{"formula": "(100) germanium with a 2×1 dimer reconstruction and every dimer atom singly H-terminated", "case": "etch step (*Ge)2(*GeH)Ge(OH) + H2O(g) + NH3(g) → (*Ge)(*GeH)Ge(OH)2 + *GeH + NH3(g) (H2O breaking the Ge-Ge back bond, with NH3 as the proton's relay), 1.28 nm² cell", "xc": "r2SCAN+rVV10", "length of the newly formed Ge–O bond in the product [Å]": 1.79, "length of the newly formed Ge–H bond in the product [Å]": 1.54}
{"formula": "SiO₂ (amorphous, OH coverage 4.1 nm⁻²)", "case": "reaction O-H* + O-Ge(OH)3* → (O)2Ge(OH)2* + H2O (condensation; following O-H* + GeCl4 → O-GeCl3* + HCl and then O-GeCl3* + H2O → O-GeCl2(OH)* + HCl and then O-GeCl2(OH)* + H2O → O-GeCl(OH)2* + HCl and then O-GeCl(OH)2* + H2O → O-Ge(OH)3* + HCl; the grafted Ge is bonded to one O of the surface), 1.45 nm² cell", "xc": "r2SCAN+rVV10", "remark": "one patch of a glass that a learned potential made", "length of the newly formed Ge–O bond in the product [Å]": 1.74}